Q: What does r2SCAN give for Al5GaN5As [P1]?
A: The electron effective mass is 0.26 electron masses.

Task: estimate the r²SCAN+D3(BJ) result for W3MoSe4Te4 [Cm] (+2% uniaxial strain along [100]).
Answer: calculated band gap 1.09 eV

Task: estimate the LDA result for K2TaAlO6 [Fm-3m] (-1.5% uniaxial strain along [001]).
Answer: density of states within about 0.2 eV of the Fermi level 0.591 states/eV per atom

Q: What does HSE06 give for ordered Si0.5Ge0.5O2 [I-4] (shear strain of +5.4% between the [100] and [001] directions)?
A: The electron effective mass is 0.53 electron masses.

Task: estimate the PBEsol result for Na2ScSbTe4 [P2/m].
Answer: lattice constant a 7.466 Å, lattice constant b 4.267 Å, lattice constant c 7.821 Å, density 5.073 g/cm³, mean distance to the nearest neighbour 3.015 Å and β of the conventional cell 108.2 °

Q: What does rVV10 give for C4H4I2HgN2 [C2/c]?
A: The shear modulus (Hill average) is 3.78 GPa, the Young's modulus (Hill average) is 10.29 GPa, the Poisson's ratio (Hill average) is 0.361, the longitudinal speed of sound in a polycrystal is 2.066 km/s and the transverse speed of sound in a polycrystal is 0.962 km/s.

Q: What does r2SCAN give for NbCo4Al3 [I4/mmm] (-2% biaxial strain in the (001) plane)?
A: The lattice constant a is 4.020 Å, the lattice constant c is 12.01 Å, the density is 7.012 g/cm³, the mean distance to the nearest neighbour is 2.490 Å, the shortest distance from Nb to its first shell of neighbours is 2.529 Å and the longest distance from Nb to its first shell of neighbours is 2.529 Å.

Q: What does HSE06 give for CaLaFe4Si4 [P4/mmm]?
A: The formation energy is -0.02 eV per atom.

Q: What does mBEEF give for Ga3BN3P [Cm]?
A: The density of states within about 0.2 eV of the Fermi level is 0.014 states/eV per atom.

Task: estimate the RPA@r²SCAN result for HfCrN [P4/nmm].
Answer: formation energy -1.17 eV per atom

Q: What does HSE06 give for Ta3Mo5 [R32]?
A: The calculated band gap is 0.00 eV.

Task: estimate the HSE06 result for Sc4Ga2O [I4/mmm].
Answer: calculated band gap 0.00 eV